At the DFT (LDA) level, a two-dimensional (2D) nanosheet of NbSe₂ (R-3m) (number of layers: 2) shows a density of states N(E) averaged over approximately E_F ± 0.2 eV of 0.589 states/eV per atom.
At the DFT-PBE level, the (11-20) surface of FeNiSi4 (R-3m) (7.6 Å film) (remark: doubtful) shows a density of states N(E) averaged over approximately E_F ± 0.2 eV of 0.689 states/eV per atom.
According to DFT-r2SCAN, the (0001) MoAlSi surface (P3₂12) (4.4-Å-thick slab) (remark: doubtful) has a density of states N(E) averaged over approximately E_F ± 0.2 eV of 0.282 states/eV per atom.
According to DFT (LDA), Hf₂Al₃ (Fdd2) has a density of states N(E) averaged over approximately E_F ± 0.2 eV of 0.527 states/eV per atom.